Computed values

Formula & System & Method & Remark & Lower limit of log10 of the uptake rate on Ru(0001) over that on hydroxylated cristobalite (150 °C) & Upper limit of log10 of the uptake rate on Ru(0001) over that on hydroxylated cristobalite (150 °C) \\
\hline
bare Ru(0001) versus α-cristobalite SiO2(101) with 4.9 single silanols per nm² & initial uptake of bis(cyclopentadienyl)ruthenium with no inhibitor, precursor pressure of 10 Pa & transition-state theory on rev-vdW-DF2//r2SCAN+rVV10 (no better than guessing on published processes) & this method missed its lab check on sticking probabilities; first steps on ideal surfaces, not a film's selectivity; the limits are for a further step that takes 1 s or no time; this approach missed its lab check on selectivity; uptake on Ru(0001) may be too high & 17.0 & 23.5 \\